{"formula": "Ga dangling bond backed by two As atoms and one O atom near the Al2O3 interface with the cation-terminated (001) face of In0.5Ga0.5As", "case": "0.5 Å into the In0.5Ga0.5As from interface 2, the lower cation-terminated (001) face of In0.5Ga0.5As against Al2O3, total charge 0, reaction: Ga-Cl + H2O → Ga-OH + HCl", "xc": "HSE06 + transition-state theory with a kT/h prefactor", "remark": "one path at one site in one model; not checked against measurements", "log10(k_forward [s⁻¹]), ZPE included, at 125 °C": -6.8, "log10(k_forward [s⁻¹]), ZPE included, at 400 °C": 1.5}
{"formula": "Ge dangling bond bonded to two Si atoms and one Ge atom near the interface between SiO2 and fully relaxed Si0.5Ge0.5(001)", "case": "0.9 Å into the Si0.5Ge0.5 from interface 1, total charge 0, reaction: Ge-H + H2O → Ge-OH + H2", "xc": "r2SCAN+rVV10 + transition-state theory with a kT/h prefactor", "remark": "one path at one site in one model; not checked against measurements", "log10(k_forward [s⁻¹]), ZPE included, at 125 °C": -12.4, "log10(k_forward [s⁻¹]), ZPE included, at 400 °C": -1.8, "log10(k_reverse [s⁻¹]) at 125 °C, incl. ZPE": 3.1, "log10(k_reverse [s⁻¹]) at 400 °C, incl. ZPE": 7.4}
{"formula": "Si DB backed by three Si atoms near the Si(001)/HfO2 interface", "case": "0.7 Å into the Si from interface 2, the lower (001) face of Si against HfO2, total charge 0, reaction: Si-H + NH3 → Si-NH2 + H2", "xc": "HSE06 + transition-state theory with a kT/h prefactor", "remark": "one path at one site in one model; an end point may not be fully relaxed; more than one step, with one saddle converged; not checked against measurements", "log10(k_forward [s⁻¹]), ZPE included, at 125 °C": -0.7, "log10(k_forward [s⁻¹]), ZPE included, at 400 °C": 5.1}
{"formula": "a regular Si-O bond near the interface of HfO2/nitrided SiO2 on Si(001)", "case": "1.4 Å into the amorphous SiO2 from interface 2, the first interface of SiO2 with HfO2, total charge 0, reaction: among the atoms of Si-O + a free H atom, a step that breaks Hf-O and Hf-O and forms Hf-O, Hf-O, Hf-O and O-H", "xc": "HSE06 + transition-state theory with a kT/h prefactor", "remark": "one path at one site in one model; a more direct path may be much lower; the path may cross electronic states; may include a change elsewhere in the stack; not checked against measurements", "log10(k_forward [s⁻¹]), ZPE included, at 125 °C": -3.1, "log10(k_forward [s⁻¹]), ZPE included, at 400 °C": 3.7}
{"formula": "a regular Si-O bond near the interface of nitrided SiO2 on Si(001)", "case": "0.9 Å into the amorphous SiO2 from interface 1, total charge 0, reaction: among the atoms of Si-O + H2O, a step that breaks O-H and forms Si-O and O-H", "xc": "r2SCAN+rVV10 + transition-state theory with a kT/h prefactor", "remark": "one path at one site in one model; a more direct path may be much lower; a higher saddle may be missing; the reactants have a lower arrangement; not checked against measurements", "log10(k_forward [s⁻¹]), ZPE included, at 125 °C": -11.9, "log10(k_forward [s⁻¹]), ZPE included, at 400 °C": -1.5}
{"formula": "regular Si-N bond close to the interface between nitrided SiO2 and polar-face 4H-SiC", "case": "1.6 Å into the amorphous SiO2 from interface 1, the Si face, (0001), of 4H-SiC against nitrided SiO2, total charge 0, reaction: Si-N + H2 → Si-H + H-N", "xc": "HISS + transition-state theory with a kT/h prefactor", "remark": "one path at one site in one model; may include a change elsewhere in the stack; not checked against measurements", "log10(k_forward [s⁻¹]), ZPE included, at 125 °C": -17.6, "log10(k_forward [s⁻¹]), ZPE included, at 400 °C": -4.9, "log10(k_reverse [s⁻¹]) at 125 °C, incl. ZPE": -4.7, "log10(k_reverse [s⁻¹]) at 400 °C, incl. ZPE": 2.7}
{"formula": "single oxygen vacancy near the interface between (100)-oriented orthorhombic HfO2 and the amorphous SiO2 beneath it", "case": "1.9 Å into the amorphous SiO2 from interface 1, total charge 0, reaction: Si-Si + H2 → Si-H + H-Si", "xc": "HSE06 + transition-state theory with a kT/h prefactor", "remark": "one path at one site in one model; may include a change elsewhere in the stack; not checked against measurements", "log10(k_forward [s⁻¹]), ZPE included, at 125 °C": -17.8, "log10(k_forward [s⁻¹]), ZPE included, at 400 °C": -5.0}
{"formula": "Ge dangling bond bonded to two Si atoms and one Ge atom near the interface between SiO2 and fully relaxed Si0.25Ge0.75(001)", "case": "0.9 Å into the Si0.25Ge0.75 from interface 1, total charge 0, reaction: Ge-H + H′2 → Ge-H′ + HH′", "xc": "HISS + transition-state theory with a kT/h prefactor", "remark": "one path at one site in one model; the same calculation in HSE06 missed its lab check", "log10(k_forward [s⁻¹]), ZPE included, at 125 °C": -27.5, "log10(k_forward [s⁻¹]), ZPE included, at 400 °C": -10.7}